When an N atom (bonded to 2 C and Ti, and to Si of the surface) of intact adsorbed Ti(NMe2)4 on Si(100)-(2×1), with one F on each dimer atom (coverage 0.85 per nm²) is calculated with HSE06 ΔSCF on r2SCAN+rVV10 geometries (remark: not checked against measurements; partly dissociated, with a bond stretched by over 18%; at best metastable, as a reacted form is lower), the N 1s core-level shift with respect to N bound to 2 C and Ti in gaseous Ti(NMe2)4 is 2.17 eV.